Relaxed structures from a DFT study of pyridine adsorbed on chlorinated α-Al2O3(0001), with 5.1 terminal Cl and 5.1 bridging OH per nm²

They can include metastable forms and reference structures, such as a clean host or a free molecule. Learned potentials proposed many of the starting structures, and made any amorphous part.

A slab (Al56C5Cl14H19NO84), relaxed in r2SCAN+rVV10 with the first 49 atoms held:
179
Lattice="12.5758 0 0 -6.2879 10.891 0 0 0 33" pbc="T T F"
Cl 7.958 1.451 5
Cl 3.473 2.996 5
Cl -1.035 4.543 5
Cl 7.07 6.114 5
Cl 2.557 7.667 5
Cl -1.926 9.218 5
Cl 6.163 10.778 5.001
H 1.761 1.189 6.833
H 9.84 2.751 6.829
H 5.354 4.301 6.833
H 0.86 5.86 6.831
H -3.632 7.416 6.831
H 4.453 8.972 6.831
H -0.038 10.528 6.832
Al 7.937 1.525 7.087
Al 3.446 3.079 7.087
Al -1.046 4.635 7.087
Al 7.04 6.192 7.087
Al 2.547 7.748 7.087
Al -1.944 9.303 7.087
Al 6.141 10.86 7.087
O 1.212 1.088 7.631
O 9.296 2.645 7.631
O 4.805 4.2 7.631
O 0.312 5.756 7.629
O -4.177 7.312 7.631
O 3.905 8.868 7.629
O -0.585 10.424 7.63
O 10.987 0.624 7.8
O 3.785 1.535 7.829
O 6.496 2.179 7.801
O -0.706 3.09 7.828
O 2.005 3.735 7.8
O 7.378 4.646 7.828
O -2.487 5.291 7.801
O 2.886 6.202 7.827
O 5.598 6.847 7.8
O -1.605 7.758 7.828
O 1.106 8.403 7.801
O 6.479 9.314 7.828
O -3.385 9.959 7.801
O 1.988 10.87 7.827
Al 5.338 1.126 8.641
Al 0.847 2.682 8.64
Al 8.931 4.238 8.641
Al 4.44 5.794 8.639
Al -0.051 7.349 8.64
Al -4.543 8.906 8.641
Al 3.542 10.462 8.64
Al 2.734 0.522 8.989
Al 10.82 2.077 8.985
Al 6.326 3.631 8.986
Al 1.836 5.186 8.988
Al -2.653 6.743 8.986
Al 5.429 8.3 8.984
Al 0.937 9.855 8.984
O 4.305 0.079 9.884
O 6.744 0.544 9.912
O 9.608 0.965 9.921
O -0.183 1.636 9.881
O 2.257 2.104 9.918
O 5.115 2.515 9.925
O 7.901 3.188 9.879
O 10.34 3.657 9.912
O 0.63 4.076 9.925
O 3.407 4.747 9.88
O 5.846 5.215 9.907
O 8.712 5.633 9.919
O -1.08 6.299 9.885
O 1.355 6.769 9.911
O 4.219 7.189 9.92
O 7.001 7.86 9.879
O -3.134 8.326 9.913
O -0.271 8.744 9.92
O 2.51 9.415 9.877
O 4.952 9.882 9.91
O -4.763 10.297 9.924
Al 12.563 0.006 10.737
Al 8.069 1.557 10.733
Al 3.579 3.12 10.747
Al -0.907 4.665 10.743
Al 7.17 6.227 10.726
Al 2.681 7.782 10.731
Al -1.808 9.336 10.733
Al 5.399 1.032 11.246
Al 9.005 4.138 11.24
Al 4.502 5.698 11.245
Al 0.024 7.241 11.247
Al -4.474 8.815 11.244
Al 3.611 10.368 11.237
Al 0.921 2.585 11.258
O 7.465 4.736 12.044
O 8.362 0.074 12.058
O 11.221 0.484 12.061
O 1.096 0.942 12.095
O 3.864 1.624 12.08
O 6.732 2.042 12.066
O 9.18 2.513 12.11
O -0.624 3.19 12.056
O 2.233 3.596 12.092
O 4.682 4.056 12.078
O -2.25 5.151 12.068
O 0.199 5.618 12.127
O 2.961 6.295 12.055
O 5.834 6.715 12.063
O 8.275 7.181 12.096
O -1.516 7.85 12.052
O 1.338 8.27 12.065
O 3.782 8.744 12.095
O 6.567 9.403 12.075
O -3.152 9.825 12.08
O -0.708 10.291 12.104
Al 2.65 0.524 13.025
Al 10.768 2.069 13.001
Al 6.242 3.624 12.976
Al -2.725 6.734 12.977
Al 5.349 8.302 13.003
Al 0.864 9.851 12.995
Al 1.775 5.17 13.066
Al 8.146 1.468 13.332
Al -0.836 4.568 13.348
Al 7.24 6.131 13.314
Al 2.738 7.689 13.316
Al -1.741 9.245 13.326
Al -6.23 10.82 13.338
Al 3.633 3.027 13.356
O 6.09 5.071 14.15
O 8.791 5.73 14.145
O 4.288 7.297 14.128
O 6.987 0.418 14.182
O 9.7 1.062 14.168
O 2.464 1.969 14.223
O 5.2 2.61 14.161
O -2.008 3.533 14.209
O 0.679 4.168 14.222
O 1.591 6.658 14.201
O -2.891 8.185 14.17
O -0.193 8.837 14.166
O 5.192 9.767 14.204
O -4.688 10.379 14.194
O -0.284 1.544 14.262
O 7.767 3.055 14.344
O 3.317 4.651 14.295
O -1.226 6.178 14.333
O 2.372 9.29 14.318
O 6.866 7.702 14.367
O -2.109 10.832 14.352
Al 5.538 1.063 14.887
Al 9.106 4.184 14.871
Al 4.658 5.757 14.854
Al 0.133 7.283 14.89
Al -4.344 8.807 14.869
Al 3.727 10.395 14.88
H 11.713 1.449 15.033
Al 1.114 2.704 15.106
H 7.193 2.972 15.124
H -1.802 6.112 15.113
H 1.83 9.191 15.12
H 2.9 4.396 15.209
H 6.361 7.521 15.188
H -2.632 10.7 15.16
H 1.019 0.239 16.64
N 0.132 2.107 16.761
Cl 2.425 3.691 16.754
Cl 5.047 6.153 16.892
Cl 5.51 1.075 16.986
Cl 8.96 4.303 16.973
Cl -0.004 7.268 16.989
Cl -4.247 8.782 16.98
Cl 3.513 10.381 16.975
H -0.78 3.939 17.065
C 0.442 0.902 17.273
C -0.586 2.968 17.502
C 0.063 0.525 18.544
C -1.028 2.644 18.768
H -5.946 10.436 18.908
C -0.688 1.409 19.304
H -1.624 3.358 19.318
H 11.563 1.137 20.3

A slab (Al56C5Cl14H19NO84), relaxed in r2SCAN+rVV10 with the first 49 atoms held:
179
Lattice="12.5758 0 0 -6.2879 10.891 0 0 0 33" pbc="T T F"
Cl 7.958 1.451 5
Cl 3.473 2.996 5
Cl -1.035 4.543 5
Cl 7.07 6.114 5
Cl 2.557 7.667 5
Cl -1.926 9.218 5
Cl 6.163 10.778 5.001
H 1.761 1.189 6.833
H 9.84 2.751 6.829
H 5.354 4.301 6.833
H 0.86 5.86 6.831
H -3.632 7.416 6.831
H 4.453 8.972 6.831
H -0.038 10.528 6.832
Al 7.937 1.525 7.087
Al 3.446 3.079 7.087
Al -1.046 4.635 7.087
Al 7.04 6.192 7.087
Al 2.547 7.748 7.087
Al -1.944 9.303 7.087
Al 6.141 10.86 7.087
O 1.212 1.088 7.631
O 9.296 2.645 7.631
O 4.805 4.2 7.631
O 0.312 5.756 7.629
O -4.177 7.312 7.631
O 3.905 8.868 7.629
O -0.585 10.424 7.63
O 10.987 0.624 7.8
O 3.785 1.535 7.829
O 6.496 2.179 7.801
O -0.706 3.09 7.828
O 2.005 3.735 7.8
O 7.378 4.646 7.828
O -2.487 5.291 7.801
O 2.886 6.202 7.827
O 5.598 6.847 7.8
O -1.605 7.758 7.828
O 1.106 8.403 7.801
O 6.479 9.314 7.828
O -3.385 9.959 7.801
O 1.988 10.87 7.827
Al 5.338 1.126 8.641
Al 0.847 2.682 8.64
Al 8.931 4.238 8.641
Al 4.44 5.794 8.639
Al -0.051 7.349 8.64
Al -4.543 8.906 8.641
Al 3.542 10.462 8.64
Al 2.735 0.52 8.989
Al 10.819 2.075 8.988
Al 6.329 3.63 8.989
Al 1.836 5.187 8.985
Al -2.656 6.745 8.983
Al 5.428 8.302 8.986
Al 0.938 9.856 8.984
O 4.307 0.079 9.882
O 6.745 0.547 9.911
O 9.614 0.967 9.926
O -0.186 1.635 9.887
O 2.253 2.101 9.915
O 5.118 2.521 9.924
O 7.904 3.186 9.886
O 10.34 3.655 9.915
O 0.626 4.072 9.926
O 3.408 4.745 9.879
O 5.848 5.215 9.913
O 8.712 5.632 9.919
O -1.083 6.3 9.876
O 1.357 6.766 9.903
O 4.22 7.185 9.918
O 6.999 7.862 9.881
O -3.137 8.328 9.91
O -0.272 8.745 9.914
O 2.513 9.417 9.874
O 4.954 9.887 9.916
O -4.767 10.298 9.93
Al 12.56 0.008 10.748
Al 8.073 1.55 10.745
Al 3.578 3.115 10.735
Al -0.913 4.67 10.734
Al 7.174 6.23 10.727
Al 2.681 7.786 10.727
Al -1.807 9.337 10.732
Al 5.412 1.027 11.248
Al 9.001 4.13 11.246
Al 4.508 5.703 11.243
Al 0.022 7.253 11.234
Al -4.478 8.816 11.243
Al 0.91 2.584 11.252
Al 3.612 10.366 11.252
O 8.361 0.088 12.046
O -1.516 7.853 12.04
O 1.34 8.26 12.041
O 11.217 0.481 12.099
O 1.088 0.946 12.106
O 3.872 1.625 12.06
O 6.733 2.049 12.071
O 9.18 2.513 12.135
O -0.63 3.173 12.079
O 2.239 3.601 12.076
O 4.677 4.071 12.102
O 7.461 4.737 12.051
O -2.253 5.149 12.063
O 0.187 5.622 12.093
O 2.969 6.29 12.059
O 5.834 6.717 12.073
O 8.273 7.184 12.09
O 3.799 8.725 12.073
O 6.561 9.403 12.087
O -3.15 9.827 12.072
O -0.698 10.288 12.105
Al 2.659 0.509 13
Al 6.251 3.627 12.986
Al 1.756 5.194 12.999
Al -2.721 6.741 12.974
Al 5.337 8.306 13.019
Al 0.895 9.842 13.013
Al 10.742 2.056 13.056
Al 3.649 3.023 13.333
Al -0.853 4.578 13.331
Al 7.233 6.14 13.313
Al 2.748 7.706 13.318
Al -1.717 9.246 13.325
Al 8.145 1.456 13.352
Al 6.332 10.794 13.355
O 0.702 4.179 14.149
O 8.787 5.744 14.126
O -2.88 8.189 14.149
O 6.971 0.422 14.184
O 9.668 1.048 14.228
O 2.495 1.964 14.175
O 5.201 2.616 14.158
O -2.007 3.542 14.227
O 6.086 5.084 14.173
O 1.599 6.652 14.19
O 4.296 7.278 14.151
O -0.183 8.829 14.167
O 2.391 9.326 14.178
O -4.684 10.38 14.19
O -0.293 1.509 14.346
O -1.215 6.179 14.304
O 5.175 9.756 14.251
O 7.77 3.068 14.366
O 3.285 4.608 14.377
O 6.882 7.72 14.373
O -2.106 10.833 14.357
Al 5.534 1.068 14.891
Al 1.054 2.636 14.865
Al 9.105 4.217 14.874
Al 4.642 5.737 14.884
Al 0.148 7.286 14.905
Al -4.311 8.817 14.869
H 1.948 9.191 15.05
H 7.182 2.995 15.138
H -1.734 6.086 15.122
Al 3.756 10.423 15.078
H 11.786 1.258 15.169
H 2.74 4.486 15.176
H 6.35 7.567 15.172
H -2.649 10.714 15.155
N 11.124 0.53 16.608
H 9.719 2.035 16.701
H 6.256 9.93 16.718
Cl 2.719 9.559 16.864
Cl 5.512 1.174 16.988
Cl 1.243 2.861 16.951
Cl 8.943 4.475 16.966
Cl 4.743 5.879 16.977
Cl -0.132 7.122 16.98
Cl -4.1 8.777 16.971
C 10.482 1.516 17.261
C 5.774 10.722 17.27
C 12.381 0.079 18.587
C 10.752 1.833 18.575
H 10.211 2.643 19.044
H -5.718 10.374 19.067
C 11.712 1.096 19.254
H -0.635 1.316 20.29

A slab (Al56C5Cl14H19NO84), relaxed in r2SCAN+rVV10 with the first 49 atoms held:
179
Lattice="12.5758 0 0 -6.2879 10.891 0 0 0 33" pbc="T T F"
Cl 7.958 1.451 5
Cl 3.473 2.996 5
Cl -1.035 4.543 5
Cl 7.07 6.114 5
Cl 2.557 7.667 5
Cl -1.926 9.218 5
Cl 6.163 10.778 5.001
H 1.761 1.189 6.833
H 9.84 2.751 6.829
H 5.354 4.301 6.833
H 0.86 5.86 6.831
H -3.632 7.416 6.831
H 4.453 8.972 6.831
H -0.038 10.528 6.832
Al 7.937 1.525 7.087
Al 3.446 3.079 7.087
Al -1.046 4.635 7.087
Al 7.04 6.192 7.087
Al 2.547 7.748 7.087
Al -1.944 9.303 7.087
Al 6.141 10.86 7.087
O 1.212 1.088 7.631
O 9.296 2.645 7.631
O 4.805 4.2 7.631
O 0.312 5.756 7.629
O -4.177 7.312 7.631
O 3.905 8.868 7.629
O -0.585 10.424 7.63
O 10.987 0.624 7.8
O 3.785 1.535 7.829
O 6.496 2.179 7.801
O -0.706 3.09 7.828
O 2.005 3.735 7.8
O 7.378 4.646 7.828
O -2.487 5.291 7.801
O 2.886 6.202 7.827
O 5.598 6.847 7.8
O -1.605 7.758 7.828
O 1.106 8.403 7.801
O 6.479 9.314 7.828
O -3.385 9.959 7.801
O 1.988 10.87 7.827
Al 5.338 1.126 8.641
Al 0.847 2.682 8.64
Al 8.931 4.238 8.641
Al 4.44 5.794 8.639
Al -0.051 7.349 8.64
Al -4.543 8.906 8.641
Al 3.542 10.462 8.64
Al 2.731 0.521 8.986
Al 10.82 2.076 8.988
Al 6.329 3.631 8.987
Al 1.836 5.187 8.984
Al -2.656 6.742 8.986
Al 5.43 8.302 8.986
Al 0.938 9.857 8.985
O 4.308 0.078 9.88
O 6.748 0.548 9.915
O 9.608 0.965 9.92
O -0.186 1.635 9.877
O 2.255 2.106 9.903
O 5.119 2.522 9.923
O 7.901 3.19 9.887
O 10.335 3.66 9.911
O 0.627 4.081 9.917
O 3.41 4.749 9.88
O 5.849 5.213 9.916
O 8.711 5.632 9.925
O -1.083 6.303 9.882
O 1.358 6.772 9.912
O 4.22 7.187 9.925
O 7.001 7.855 9.883
O -3.135 8.323 9.916
O -0.272 8.744 9.926
O 2.509 9.415 9.88
O 4.95 9.879 9.911
O -4.764 10.291 9.919
Al 8.081 1.561 10.741
Al 3.574 3.114 10.731
Al -0.912 4.665 10.735
Al 7.175 6.223 10.734
Al 2.681 7.786 10.734
Al -1.813 9.339 10.735
Al 12.561 0.003 10.752
Al 5.411 1.032 11.239
Al 0.904 2.584 11.242
Al 4.506 5.699 11.243
Al 0.016 7.256 11.241
Al -4.482 8.813 11.244
Al 3.615 10.372 11.243
Al 9.01 4.123 11.258
O 1.105 0.936 12.045
O 3.874 1.628 12.048
O -0.632 3.202 12.043
O 8.359 0.072 12.059
O 11.209 0.471 12.071
O 6.731 2.048 12.072
O 9.19 2.508 12.133
O 2.238 3.601 12.063
O 4.676 4.07 12.106
O 7.465 4.737 12.069
O -2.259 5.165 12.076
O 0.188 5.638 12.102
O 2.968 6.291 12.066
O 5.834 6.71 12.074
O 8.273 7.182 12.115
O -1.521 7.854 12.068
O 1.341 8.27 12.074
O 3.782 8.734 12.104
O 6.568 9.406 12.074
O -3.147 9.819 12.072
O -0.709 10.293 12.107
Al 2.645 0.52 12.963
Al 6.243 3.626 12.992
Al 1.751 5.177 13.003
Al -2.732 6.741 12.997
Al 5.358 8.306 12.992
Al 0.868 9.856 12.993
Al 10.819 2.04 13.123
Al 8.143 1.474 13.327
Al 3.632 3.015 13.332
Al -0.85 4.58 13.319
Al 7.232 6.131 13.334
Al 2.753 7.693 13.332
Al -1.741 9.251 13.337
Al -6.244 10.86 13.372
O 0.693 4.171 14.141
O 6.979 0.42 14.181
O 9.644 1.073 14.207
O -0.335 1.499 14.236
O 2.473 1.955 14.152
O 5.191 2.612 14.163
O -2.001 3.563 14.214
O 6.076 5.08 14.191
O 8.783 5.735 14.185
O 1.601 6.646 14.198
O 4.303 7.275 14.16
O -2.893 8.197 14.202
O -0.184 8.843 14.171
O 5.203 9.732 14.209
O -4.669 10.393 14.159
O -1.215 6.185 14.338
O 2.403 9.301 14.337
O 7.753 3.068 14.357
O 3.269 4.593 14.372
O 6.874 7.717 14.363
O -2.105 10.84 14.356
Al 0.941 2.549 14.784
Al 5.533 1.063 14.879
Al 9.112 4.173 14.874
Al 4.619 5.721 14.882
Al 0.146 7.287 14.88
Al -4.355 8.845 14.865
Al 3.777 10.435 14.872
H 7.181 2.972 15.137
H -1.77 6.079 15.128
H 6.299 7.615 15.14
H 1.842 9.21 15.125
H -2.72 10.782 15.106
H 2.712 4.419 15.155
Cl 1.328 2.898 16.872
Cl 5.542 1.148 16.99
Cl 9.049 4.178 17.006
Cl 4.664 5.842 16.989
Cl 0.066 7.314 16.991
Cl -4.416 8.92 16.993
Cl 3.533 10.291 17.005
H 10.777 1.187 17.951
H 6.109 10.496 18.205
N 11.536 1.439 18.594
C -0.075 0.525 18.764
H -1.832 3.315 18.913
C -1.024 2.646 19.177
C 0.983 0.805 19.601
H 1.772 0.076 19.714
C 0.009 2.965 20.03
C 1.02 2.035 20.245
H 0.032 3.942 20.49
H 1.851 2.281 20.894

A slab (Al56C5Cl14H19NO84), relaxed in r2SCAN+rVV10 with the first 49 atoms held:
179
Lattice="12.5758 0 0 -6.2879 10.891 0 0 0 33" pbc="T T F"
Cl 7.958 1.451 5
Cl 3.473 2.996 5
Cl -1.035 4.543 5
Cl 7.07 6.114 5
Cl 2.557 7.667 5
Cl -1.926 9.218 5
Cl 6.163 10.778 5.001
H 1.761 1.189 6.833
H 9.84 2.751 6.829
H 5.354 4.301 6.833
H 0.86 5.86 6.831
H -3.632 7.416 6.831
H 4.453 8.972 6.831
H -0.038 10.528 6.832
Al 7.937 1.525 7.087
Al 3.446 3.079 7.087
Al -1.046 4.635 7.087
Al 7.04 6.192 7.087
Al 2.547 7.748 7.087
Al -1.944 9.303 7.087
Al 6.141 10.86 7.087
O 1.212 1.088 7.631
O 9.296 2.645 7.631
O 4.805 4.2 7.631
O 0.312 5.756 7.629
O -4.177 7.312 7.631
O 3.905 8.868 7.629
O -0.585 10.424 7.63
O 10.987 0.624 7.8
O 3.785 1.535 7.829
O 6.496 2.179 7.801
O -0.706 3.09 7.828
O 2.005 3.735 7.8
O 7.378 4.646 7.828
O -2.487 5.291 7.801
O 2.886 6.202 7.827
O 5.598 6.847 7.8
O -1.605 7.758 7.828
O 1.106 8.403 7.801
O 6.479 9.314 7.828
O -3.385 9.959 7.801
O 1.988 10.87 7.827
Al 5.338 1.126 8.641
Al 0.847 2.682 8.64
Al 8.931 4.238 8.641
Al 4.44 5.794 8.639
Al -0.051 7.349 8.64
Al -4.543 8.906 8.641
Al 3.542 10.462 8.64
Al 2.731 0.521 8.986
Al 10.82 2.076 8.988
Al 6.329 3.631 8.988
Al 1.835 5.187 8.984
Al -2.655 6.742 8.987
Al 5.43 8.302 8.986
Al 0.938 9.857 8.985
O 4.307 0.079 9.881
O 6.747 0.548 9.915
O 9.608 0.965 9.919
O -0.186 1.636 9.877
O 2.256 2.107 9.904
O 5.119 2.522 9.924
O 7.901 3.19 9.887
O 10.336 3.659 9.912
O 0.627 4.08 9.919
O 3.409 4.748 9.88
O 5.849 5.213 9.916
O 8.711 5.632 9.925
O -1.083 6.303 9.883
O 1.357 6.771 9.911
O 4.219 7.186 9.924
O 7.002 7.855 9.882
O -3.134 8.323 9.916
O -0.273 8.744 9.925
O 2.509 9.415 9.879
O 4.95 9.879 9.909
O -4.764 10.292 9.918
Al 12.561 0.003 10.749
Al 8.08 1.56 10.743
Al 3.575 3.115 10.731
Al -0.912 4.665 10.738
Al 7.176 6.224 10.733
Al 2.68 7.786 10.732
Al -1.812 9.339 10.735
Al 5.411 1.032 11.241
Al 0.903 2.584 11.241
Al 4.506 5.7 11.242
Al 0.016 7.256 11.241
Al -4.48 8.814 11.242
Al 3.614 10.373 11.242
Al 9.01 4.124 11.259
O 1.107 0.938 12.046
O 8.358 0.073 12.056
O 11.21 0.473 12.066
O 3.873 1.629 12.053
O 6.731 2.049 12.073
O 9.19 2.51 12.135
O -0.628 3.203 12.051
O 2.235 3.6 12.068
O 4.675 4.071 12.106
O 7.464 4.738 12.068
O -2.258 5.165 12.077
O 0.189 5.636 12.107
O 2.968 6.291 12.064
O 5.834 6.712 12.073
O 8.272 7.184 12.113
O -1.521 7.854 12.067
O 1.339 8.268 12.07
O 3.782 8.733 12.096
O 6.568 9.408 12.069
O -3.146 9.82 12.072
O -0.708 10.293 12.108
Al 2.646 0.519 12.966
Al 6.244 3.627 12.992
Al 1.753 5.18 13.001
Al -2.732 6.742 12.997
Al 5.356 8.309 12.987
Al 0.872 9.854 12.999
Al 10.814 2.038 13.124
Al 8.145 1.472 13.331
Al 3.633 3.017 13.333
Al -0.85 4.58 13.326
Al 7.232 6.135 13.333
Al 2.753 7.694 13.329
Al -1.74 9.251 13.337
Al -6.248 10.857 13.365
O 6.977 0.422 14.182
O 9.646 1.067 14.206
O -0.339 1.495 14.232
O 2.475 1.961 14.166
O 5.19 2.616 14.164
O -2.001 3.563 14.221
O 0.698 4.173 14.161
O 6.078 5.082 14.191
O 8.783 5.738 14.178
O 1.602 6.646 14.197
O 4.304 7.278 14.158
O -2.895 8.2 14.202
O -0.187 8.842 14.171
O 5.202 9.732 14.198
O -4.672 10.398 14.157
O -1.214 6.186 14.34
O 2.396 9.302 14.312
O 7.756 3.068 14.362
O 3.271 4.603 14.361
O 6.875 7.721 14.365
O -2.105 10.842 14.358
Al 0.933 2.54 14.771
Al 5.534 1.067 14.88
Al 9.111 4.181 14.878
Al 4.623 5.726 14.88
Al 0.148 7.29 14.882
Al -4.356 8.85 14.864
Al 3.777 10.427 14.881
H 7.185 2.972 15.143
H 2.698 4.457 15.135
H -1.767 6.082 15.131
H 6.287 7.635 15.134
H 1.871 9.201 15.124
H -2.71 10.774 15.115
Cl 1.25 2.813 16.912
Cl 5.544 1.161 16.991
Cl 9.041 4.247 17.006
Cl 4.64 5.82 16.989
Cl 0.067 7.3 16.991
Cl -4.403 8.963 16.992
Cl 3.515 10.193 16.978
H 0.237 1.326 17.999
H -1.503 2.782 18.153
N -0.515 1.04 18.647
C 11.028 1.886 18.758
H 6.704 10.145 19.082
C 5.843 10.762 19.296
C 9.98 1.569 19.595
H 9.135 2.24 19.659
C 4.824 10.408 20.153
C 10.028 0.376 20.304
H 4.869 9.459 20.667
H 9.209 0.101 20.957

A slab (Al56C5Cl14H19NO84), relaxed in r2SCAN+rVV10 with the first 49 atoms held:
179
Lattice="12.5758 0 0 -6.2879 10.891 0 0 0 33" pbc="T T F"
Cl 7.958 1.451 5
Cl 3.473 2.996 5
Cl -1.035 4.543 5
Cl 7.07 6.114 5
Cl 2.557 7.667 5
Cl -1.926 9.218 5
Cl 6.163 10.778 5.001
H 1.761 1.189 6.833
H 9.84 2.751 6.829
H 5.354 4.301 6.833
H 0.86 5.86 6.831
H -3.632 7.416 6.831
H 4.453 8.972 6.831
H -0.038 10.528 6.832
Al 7.937 1.525 7.087
Al 3.446 3.079 7.087
Al -1.046 4.635 7.087
Al 7.04 6.192 7.087
Al 2.547 7.748 7.087
Al -1.944 9.303 7.087
Al 6.141 10.86 7.087
O 1.212 1.088 7.631
O 9.296 2.645 7.631
O 4.805 4.2 7.631
O 0.312 5.756 7.629
O -4.177 7.312 7.631
O 3.905 8.868 7.629
O -0.585 10.424 7.63
O 10.987 0.624 7.8
O 3.785 1.535 7.829
O 6.496 2.179 7.801
O -0.706 3.09 7.828
O 2.005 3.735 7.8
O 7.378 4.646 7.828
O -2.487 5.291 7.801
O 2.886 6.202 7.827
O 5.598 6.847 7.8
O -1.605 7.758 7.828
O 1.106 8.403 7.801
O 6.479 9.314 7.828
O -3.385 9.959 7.801
O 1.988 10.87 7.827
Al 5.338 1.126 8.641
Al 0.847 2.682 8.64
Al 8.931 4.238 8.641
Al 4.44 5.794 8.639
Al -0.051 7.349 8.64
Al -4.543 8.906 8.641
Al 3.542 10.462 8.64
Al 2.731 0.521 8.986
Al 10.82 2.076 8.988
Al 6.329 3.631 8.988
Al 1.835 5.187 8.984
Al -2.656 6.742 8.987
Al 5.43 8.302 8.986
Al 0.938 9.857 8.985
O 4.307 0.079 9.881
O 6.747 0.548 9.915
O 9.608 0.965 9.919
O -0.185 1.635 9.877
O 2.256 2.107 9.904
O 5.118 2.522 9.924
O 7.901 3.19 9.887
O 10.336 3.659 9.912
O 0.628 4.08 9.919
O 3.409 4.748 9.88
O 5.849 5.213 9.915
O 8.711 5.632 9.925
O -1.083 6.303 9.883
O 1.357 6.771 9.911
O 4.22 7.186 9.924
O 7.001 7.855 9.882
O -3.134 8.323 9.916
O -0.273 8.745 9.925
O 2.509 9.415 9.879
O 4.95 9.879 9.909
O -4.764 10.292 9.919
Al 12.561 0.003 10.75
Al 8.08 1.56 10.743
Al 3.575 3.115 10.732
Al -0.912 4.665 10.736
Al 7.176 6.224 10.733
Al 2.68 7.786 10.732
Al -1.812 9.339 10.735
Al 5.411 1.032 11.241
Al 0.904 2.583 11.241
Al 4.506 5.7 11.242
Al 0.016 7.256 11.24
Al -4.48 8.814 11.242
Al 3.614 10.372 11.242
Al 9.01 4.124 11.258
O 1.108 0.938 12.048
O -0.628 3.202 12.048
O 8.358 0.073 12.056
O 11.21 0.472 12.065
O 3.873 1.629 12.055
O 6.73 2.05 12.074
O 9.189 2.51 12.134
O 2.236 3.6 12.068
O 4.675 4.071 12.107
O 7.464 4.737 12.068
O -2.258 5.165 12.076
O 0.189 5.636 12.105
O 2.968 6.292 12.064
O 5.833 6.711 12.073
O 8.272 7.183 12.112
O -1.521 7.853 12.066
O 1.339 8.268 12.069
O 3.782 8.732 12.096
O 6.569 9.407 12.07
O -3.147 9.82 12.072
O -0.708 10.293 12.107
Al 2.646 0.519 12.969
Al 6.243 3.627 12.992
Al 1.753 5.181 12.999
Al -2.732 6.741 12.996
Al 5.356 8.309 12.988
Al 0.871 9.854 12.998
Al 10.815 2.037 13.121
Al 8.145 1.473 13.33
Al 3.632 3.017 13.334
Al -0.849 4.58 13.323
Al 7.232 6.134 13.332
Al 2.753 7.694 13.328
Al -1.74 9.251 13.336
Al -6.247 10.856 13.367
O 6.977 0.422 14.181
O 9.646 1.067 14.203
O -0.34 1.495 14.23
O 2.474 1.962 14.17
O 5.19 2.616 14.165
O -1.999 3.562 14.216
O 0.698 4.173 14.158
O 6.078 5.082 14.191
O 8.783 5.737 14.178
O 1.602 6.645 14.196
O 4.303 7.277 14.158
O -2.894 8.199 14.2
O -0.187 8.843 14.17
O 5.201 9.732 14.199
O -4.671 10.396 14.161
O -1.213 6.185 14.34
O 2.396 9.302 14.312
O 7.758 3.069 14.365
O 3.27 4.603 14.363
O 6.874 7.72 14.362
O -2.106 10.842 14.356
Al 0.93 2.541 14.772
Al 5.533 1.066 14.879
Al 9.116 4.179 14.876
Al 4.622 5.726 14.88
Al 0.148 7.29 14.881
Al -4.355 8.846 14.865
Al 3.776 10.429 14.88
H 7.182 2.974 15.142
H 2.695 4.46 15.134
H -1.764 6.078 15.133
H 6.29 7.631 15.134
H 1.87 9.202 15.123
H -2.71 10.773 15.113
Cl 1.223 2.813 16.915
Cl 5.536 1.156 16.99
Cl 9.09 4.251 17.006
Cl 4.644 5.823 16.989
Cl 0.072 7.308 16.99
Cl -4.401 8.924 16.992
Cl 3.5 10.211 16.977
H -0.496 2.135 17.973
H 0.749 0.265 18.303
N 11.677 1.457 18.639
C -0.179 0.348 18.854
H 9.98 2.595 18.909
C 10.486 1.685 19.206
C 5.63 10.278 19.718
H 6.201 9.373 19.868
C 9.972 0.757 20.085
C 4.409 10.49 20.344
H 9.004 0.931 20.532
H 4.01 9.739 21.014
